Calculated properties

monoclinic BiSbTe3 in P2/m, manganese atom occupying an antimony lattice site (Mn_Sb), ordered alloy by HSE (remark: this charge state isn't settled) => distance from the Mn atom to its nearest neighbour, Te (charge -1) 2.92 Å, displacement of the Mn atom from the lattice site (charge -1) 0.09 Å
clean (001) face of HfO2 in the monoclinic phase, F atom (bonded to C; F-C 1.30 Å; one of 2 alike) of intact adsorbed hexafluorobutadiene, adsorbed at a surface density of 0.95 × 10¹⁴ per cm² by HSE06 ΔSCF on r2SCAN+rVV10 geometries (remark: its lab check passed, but had no case like this; the surface is metastable, as it has a lower form; at best metastable, as a reacted form is lower; a bond of the surface opens) => core-level F 1s binding energy (from the vacuum level of the adsorbate-free surface, calibrated to one measured line) 694.07 eV
intermediate in the aqueous cleavage of the Si-Si bond of SiH(SiH3)2-SiH3 (a cluster model of silicon) by F⁻, 6 further explicit waters, etchant at 1 mol/L, direct path with no adduct; at this point: with the bond broken and a new group on the center by ωB97M-V/SMD//B3LYP-D4 => intrinsic atomic orbital charge on the central Si 0.72 e, intrinsic atomic orbital charge on the leaving Si -0.30 e, Si-F Wiberg bond order (new bond) 0.53
cubic elemental silver (Ag) in Fm-3m, lithium diffusion via vacancies, on the Ag sublattice, in a pair with one Ag vacancy by r²SCAN => Bader charge of Li (in the lowest state) 0.87 e, magnetic moment of Li (in the lowest state) 0 μB, relaxation volume (in the lowest state) -7.9 Å³, shortest Li-Ag distance (in the lowest state) 2.87 Å
supported Sb_4 cluster on 1L HfS2 (1T polytype), not reacted with the substrate by r2SCAN+rVV10 (remark: this method missed its lab check; the flat form isn't level) => energy of the heaped or upright form less the flat-lying form -1.63 eV
hexagonal hafnium diboride (HfB2) in P6/mmm, interstitial carbon (C_i) diffusion by PBEsol on rescaled r2SCAN geometries (remark: not checked against measurements) => migration barrier for diffusion in three dimensions (without zero-point energy) 1.97 eV, migration barrier for diffusion in three dimensions (with zero-point energy from r2SCAN) 1.92 eV
Si0.5Ge0.5(100)-(2×1), with one Cl on each dimer atom, etch step (*Ge)GeCl3 + *Si-Cl → *Ge-*Si + GeCl4(g), where the two that stay were already bonded before the step (GeCl4 leaving, with a neighbour's Cl; once the site has reacted with 2 HCl), at the Ge that starts bonded to Cl at 2.15, Cl at 2.15, Cl at 2.16 and Ge at 2.49 Å, whose 2.49 Å bond breaks, 1.22 nm² cell by transition-state theory on HSE06-D3(BJ)//r2SCAN+rVV10 (remark: r2SCAN+rVV10 missed its lab check on barriers; includes the strain of a crowded layer; its electronic state is in doubt; one random arrangement of the alloy; the products lie above the transition state) => log10 of the rate constant of crossing the barrier in s⁻¹ (25 °C) -14.8, log10 of the rate constant of crossing the barrier in s⁻¹ (250 °C) -2.4, log10 of the rate constant of crossing the barrier in s⁻¹ (600 °C) 4.3
a free-standing (001) film of 6 cation layers cut from polar orthorhombic (Pca21) ZrO2, polar axis c, 1×2 cell, with 1 × (O²⁻ added on the positive face and O²⁻ taken off on the negative face) per 53 Å² cell by one-shot HSE06 on r2SCAN+rVV10 orbitals and geometries (remark: not checked against measurements; it may have no barrier to the lower form; rough, as the bare film leaves this phase; only metastable) => energy change from the bare film (per pair of charges put on the faces, negative if favorable) 2.888 eV